Simulation summary

- SrRuZnP (P4/nmm), (101) surface, 11.1 Å film: HSEsol+SOC (remark: doubtful: it includes the strain energy of another functional's geometry) surface energy 0.89 J/m^2
- SnPd2Ti2 (#166), (0001)-oriented surface, 4.7 Å thick: HSE06 hybrid DFT (remark: doubtful: it includes the strain energy of another functional's geometry) surface energy 1.81 J/m^2
- InNiRuZr (#216), (110)-oriented surface, 4.5 Å thick: BEEF-vdW (remark: doubtful: it includes the strain energy of another functional's geometry) surface energy 1.43 J/m^2
- ZrLaSbO6 (#149), (11-20)-oriented surface, 8.1 Å thick: r2SCAN meta-GGA surface energy 1.32 J/m^2
- GaCd2AgO4 (#121), (100)-oriented surface, 5.1 Å thick: DFT-LDA (remark: doubtful: it includes the strain energy of another functional's geometry) surface energy 1.32 J/m^2
- IrSr2Ge (#38), (010)-oriented surface, 11.8 Å thick: r2SCAN+SOC (remark: doubtful: it includes the strain energy of another functional's geometry) surface energy 0.86 J/m^2
- ZrY2As3 (#139), (110)-oriented surface, 8.4 Å thick: r2SCAN+D3(BJ) (remark: doubtful: it includes the strain energy of another functional's geometry) surface energy 0.90 J/m^2
- RhRuCaC2 (#119), (100)-oriented surface, 11.1 Å thick: r2SCAN+SOC surface energy 1.44 J/m^2